Computed values

Ca3La3Sn4 in Amm2, Zr incorporated on the La sublattice (site 1 of 2), 1 out of 9 by BEEF-vdW (remark: doubtful: it includes the strain energy of another functional's geometry) -> substitution energy 1.5 eV